formula & symmetry & case & functional & result \\
\hline
NaBa3CuTe4 & R3m & - & DFT-r2SCAN & formation energy -1.6 eV per atom \\
Ba10As2Se7 & P2_1/c & (10-1) face & DFT-r2SCAN & ionization potential 3.1 eV \\
Ca7Cu8NiO16 & Amm2 & - & DFT-HSE06 & volume 12 Å³ per atom \\
Cu2IBr & I-42d & - & r2SCAN+rVV10 & density 5.68 g/cm³; energy above competing phases 44 meV/atom; cohesive energy 3.01 eV/atom \\